Simulation summary

Compound  Symmetry  Case  Functional  Remark  Formation energy [eV]
Ir3Rh2  I4/mmm  neutral Ir monovacancy (V_Ir) (next to 4 Ir and 8 Rh), 25-atom host supercell, Rh-rich regime  SevenNet-0 (machine-learned potential)  -  1.5
In3GaAs3Sb  P1  neutral Ga interstitial (Ga_i), pure-element reservoirs, 32-atom supercell  DFT-r2SCAN  -  2.1
CsRbHgF6  P3m1  neutral Rb interstitial (Rb_i), pure-element reservoirs, 27-atom supercell  PET-MAD-S 1.6 (machine-learned potential)  -  -3.6
RbKPdBr4  Pmmm  neutral Pd vacancy, 28-atom cell, from the pure elements  AM05  doubtful: it includes the strain energy of another functional's geometry  2.6
Au8Ga2Sb  P-1  neutral Ga on the Au site (Ga_Au) (11-fold site), pure-element reservoirs, 33-atom supercell  DFT-PBEsol  -  -0.1
Ga2Te2BrI  Cm  neutral I on the Br site (I_Br), pure-element reservoirs, 36-atom supercell  BLYP+D3(BJ)  doubtful: it includes the strain energy of another functional's geometry  0.1
TaWMo4P6  P1  neutral Mo monovacancy (V_Mo) (site 4 of 4), pure-element reservoirs, 36-atom supercell  OFR2  doubtful: it includes the strain energy of another functional's geometry  1.9
Y2PtAg  P4/mmm  neutral Ag-on-Pt antisite, 32-atom cell, from the pure elements  DFT-HSE06  doubtful: it includes the strain energy of another functional's geometry  2.0